DFT results

- ZnO (wurtzite), (0001) film, equibiaxial in-plane strain +1%, uniformly polarized single domain: LDA (remark: not checked against measurements) elastic stiffness coefficient c11 (Voigt notation) 219 GPa, elastic stiffness coefficient c12 (Voigt notation) 134 GPa, elastic stiffness coefficient c13 (Voigt notation) 119 GPa, elastic stiffness coefficient c33 (Voigt notation) 218 GPa, elastic stiffness coefficient c44 (Voigt notation) 40 GPa
- polar orthorhombic (Pca21) ZrO2 with Al on 6.25% of the cation sites and Ta on 6.25% of the cation sites, (001) film at -2% biaxial strain, one quasi-random Zr28Al2Ta2O64 cell, single domain, axis 1 the long one and 3 along the polarization as counted from fluorite: r2SCAN (remark: not checked against measurements) elastic stiffness coefficient c11 (Voigt notation) 403 GPa, elastic stiffness coefficient c22 (Voigt notation) 385 GPa, elastic stiffness coefficient c33 (Voigt notation) 395 GPa, elastic stiffness coefficient c23 (Voigt notation) 149 GPa, elastic stiffness coefficient c13 (Voigt notation) 123 GPa, elastic stiffness coefficient c12 (Voigt notation) 171 GPa
- polar orthorhombic Hf<sub>0.5</sub>Zr<sub>0.5</sub>O<sub>2</sub> with Ti substituting for 6.25% of the cations, (001) film, 0% biaxial strain, Hf<sub>15</sub>Zr<sub>15</sub>Ti<sub>2</sub>O<sub>64</sub> SQS cell, single domain, axis 1 = long axis, axis 3 ∥ P (fluorite reference): r2SCAN (remark: not checked against measurements) elastic stiffness coefficient c11 (Voigt notation) 294 GPa, elastic stiffness coefficient c22 (Voigt notation) 381 GPa, elastic stiffness coefficient c33 (Voigt notation) 377 GPa, elastic stiffness coefficient c23 (Voigt notation) 113 GPa, elastic stiffness coefficient c13 (Voigt notation) 70 GPa, elastic stiffness coefficient c12 (Voigt notation) 102 GPa
- Pca2₁ Hf<sub>0.5</sub>Zr<sub>0.5</sub>O<sub>2</sub> with 6.25% La on cation sites, compensated by vacancies on 1.56% of O sites, (111) film, +3% biaxial strain, Hf<sub>15</sub>Zr<sub>15</sub>La<sub>2</sub>O<sub>63</sub> SQS cell, single domain, axis 1 = long axis, axis 3 ∥ P (fluorite reference): PBEsol (remark: not checked against measurements) elastic stiffness coefficient c11 (Voigt notation) 187 GPa, elastic stiffness coefficient c22 (Voigt notation) 298 GPa, elastic stiffness coefficient c33 (Voigt notation) 315 GPa, elastic stiffness coefficient c23 (Voigt notation) 80 GPa, elastic stiffness coefficient c13 (Voigt notation) 39 GPa, elastic stiffness coefficient c12 (Voigt notation) 43 GPa